Calculated properties

Cu7Al2O10(0 1 1) slab (P-1) by r2SCAN+U+rVV10 → γ_surf 1.99 J m-2
CaSc2Se4(0001) slab (R-3m) by r2SCAN+rVV10 → γ_surf 0.14 J m-2
MnFe5Si4(0001) slab (R-3m) by r²SCAN → γ_surf 1.90 J m-2
Mo6Ni16Si7(1 1 0) slab (Fm-3m), non-spin-polarized by r²SCAN → γ_surf 2.39 J m-2
TaMo5HTe8 (P31), (20-21) surface by r²SCAN → γ_surf 0.42 J m-2
YTcSi2(1 5 0) slab (Cmcm) by r²SCAN → γ_surf 1.46 J m-2
BaSrSn2Se4 (P2), (10-2) surface by r2SCAN+rVV10 → γ_surf 0.32 J m-2
V5B6(1 1 2) slab (Pmma) by r²SCAN → γ_surf 3.28 J m-2
Be3WN4(1 1 0) slab (I-42m) by r²SCAN → γ_surf 1.41 J m-2
AlHf3N5(2-1-12) slab (P-31m) by r²SCAN → γ_surf 1.02 J m-2
Mg4Ni3O8(0 1 0) slab (Cmmm) by r²SCAN (remark: may be polar) → γ_surf 1.22 J m-2
CaPaBi2(10-14) slab (R-3m) by r²SCAN → γ_surf 0.53 J m-2
AcRhGe3(1 0 0) slab (Pm-3n) by r²SCAN → γ_surf 0.73 J m-2
lanthanum oxytelluride(0 0 1) slab (I4/mmm), a different cut by r2SCAN+rVV10 (remark: may be polar) → γ_surf 1.78 J m-2
Zn12As7Te2(1 0 0) slab (Cm) by r²SCAN → γ_surf 0.43 J m-2
actinium nitride(2 1 0) slab (Fm-3m) by r2SCAN+rVV10 → γ_surf 0.94 J m-2
FeAl2Si(21-30) slab (P63/mmc), non-spin-polarized by r²SCAN → γ_surf 1.50 J m-2
Zn15PdTe15(1 2 1) slab (Pmm2) by r²SCAN → γ_surf 0.42 J m-2
Hf3Zr3O10Se2(2 1 0) slab (Pc) by r²SCAN → γ_surf 1.32 J m-2
tetraarsenic trisulfide(0 1 1) slab (Pnma) by r2SCAN+rVV10 → γ_surf 0.14 J m-2
CaLu3CuAu3Si4(11-22) slab (P63/mmc) by r²SCAN → γ_surf 1.26 J m-2
BaAlSi(0001) slab (P-6m2) by r²SCAN → γ_surf 0.86 J m-2
Cs6TlPb5Br18(0 1 -2) slab (P-1) by r2SCAN+rVV10 (remark: perhaps lowered by a distortion) → γ_surf 0.24 J m-2
BiSc3(BO3)4(10-11) slab (R32) by r²SCAN → γ_surf 0.85 J m-2